Calculations on the gas-phase protolysis MgCp2 + HCl → MgCpCl + CpH with ωB97M-V//ωB97X-D3(BJ) (remark: this method missed its lab check on activation energies; a lower saddle may exist) yield an activation enthalpy at 298 K relative to the separated reactants on the singlet surface of 19.2 kJ mol⁻¹.
Calculations on the gas-phase ligand scrambling SiH2(CH3)2 + SiH4 → 2 SiH3CH3 with PBE0-D3(BJ)//ωB97X-D3(BJ) (remark: not checked against measurements) yield an activation enthalpy at 298 K relative to the separated reactants on the singlet surface of 270.7 kJ mol⁻¹.
With PW6B95-D3(BJ)//ωB97X-D3(BJ), we obtain for the gas-phase ligand exchange PtH(MeCp)(CH3)2 + BH3 → PtH2(MeCp)(CH3) + BH2CH3 (remark: not checked against measurements; a lower saddle may exist) an activation enthalpy at 298 K relative to the separated reactants on the singlet surface of 58.4 kJ mol⁻¹.
Calculations on the gas-phase ligand exchange Sn(CH3)4 + Si(CH3)3(N(CH3)2) → Sn(N(CH3)2)(CH3)3 + Si(CH3)4 with PBE0-D3(BJ)//ωB97X-D3(BJ) (remark: not checked against measurements) yield an activation enthalpy at 298 K relative to the separated reactants on the singlet surface of 204.4 kJ mol⁻¹.
With ωB97M-V//ωB97X-D3(BJ), we obtain for the reaction of Nb(CH3O)5 with HCl to form Nb(CH3O)4Cl and CH3OH in the gas phase (remark: this method missed its lab check on activation energies) an activation enthalpy at 298 K relative to the separated reactants on the singlet surface of -27.0 kJ mol⁻¹.
Calculations on the gas-phase reaction HfCpCl3 + cyclo[OSiH2OSiH2OSiH2] → Hf(OSiH2OSiH2OSiH2(cyclo[CHCHCHCHCH]))Cl3 (second reactant: a molecular model of a siloxane ring of three Si; surface modeled: silica) with PBE0-D3(BJ)//ωB97X-D3(BJ) (remark: not checked against measurements; another of the model's groups binds in the highest saddle, which may lie too low) yield an activation enthalpy at 298 K relative to the separated reactants on the singlet surface of 135.9 kJ mol⁻¹.
With ωB97M-V//ωB97X-D3(BJ), we obtain for the gas-phase protolysis Sn(CH3)4 + CH3C(O)OH → Sn(CH3C(O)O)(CH3)3 + CH4 (remark: this method missed its lab check on activation energies) an activation enthalpy at 298 K relative to the separated reactants on the singlet surface of 100.4 kJ mol⁻¹.
Calculations on the abstraction reaction Ga(C2H5)3 + Br → Ga(CH3CH)(C2H5)2 + HBr in the gas phase with ωB97M-V//ωB97X-D3(BJ) (remark: this method missed its lab check on activation energies; the saddle lies below the separated products; a lower saddle may exist) yield a ΔH‡ (298 K, doublet path, vs. separated reactants) of 18.2 kJ mol⁻¹.